formula	space group	theory	result
BaMgAgAs2	I-4m2, tetragonal	r2SCAN	DOS at the Fermi level 0.45 per eV per atom
VRhIr6	P4/mmm, tetragonal	r2SCAN	ε′(633 nm) -16; optical dielectric constant (imaginary part, 633 nm) 43
NiCu	I4_1/amd, tetragonal	r2SCAN	nickel site moment 0.53 Bohr magnetons
La2Ni3Si6	Cmmm, orthorhombic	r2SCAN	B0 125 GPa